- reaction 1/2 [RhCl(PF3)2]2(g) + 1/4 CH3OH(g) → Rh(s) + 2 PF3(g) + 1/4 CO(g) + HCl(g): optB88-vdW//rev-vdW-DF2 (remark: this method missed its lab check, putting depositions too far uphill) electronic reaction energy 1.50 eV, reaction free energy with each gas at 1 bar (200 °C) -0.60 eV, reaction free energy with each gas at 1 bar (300 °C) -0.98 eV, reaction free energy with each gas at 1 bar (400 °C) -1.36 eV
- amorphous In-Ga oxide (In:Ga = 1:5), O atom (bonded to 1 In and 3 Ga at 1.86 to 2.60 Å), defect-free, quenched sample 3: LAK on r²SCAN geometries (remark: such values missed their lab check; a learned potential made the glass; the sign means little, as η is near 1) quadrupole coupling C_Q of ¹⁷O 3.20 MHz
- O vacancy adjacent to the Si(001)/SiO₂ interface in model 3, 0.4 Å into the amorphous SiO2 from interface 1: r2SCAN meta-GGA (remark: one site in one model; shallow levels aren't counted) stable charge across the gap of Si 0.00 e
- fluorinated wurtzite ZnO(10-10), with 11.9 F per nm², ligand transfer F* + Al(CH3)3 → CH3* + AlF(CH3)2, which hands CH3 to a top Zn atom (originally bonded to 4 F and 1 O), 1.34 nm² cell: HSE06-D3(BJ)//r²SCAN+rVV10 (remark: not checked against measurements; the surface is metastable, as it has a lower form) energy of the most strongly bound state found (relative to the separated reactants) -2.40 eV, reaction energy (from the most strongly bound state found to the separated products) 1.90 eV